pyridine adsorbed on Ir(111), with a quarter layer of O in fcc hollows (2×2), molecular adsorption, coverage 0.98 nm⁻² by vdW-DF2 (remark: at best metastable, as a reacted form is lower in r2SCAN+rVV10) → shortest bond from adsorbate N to surface Ir 2.25 Å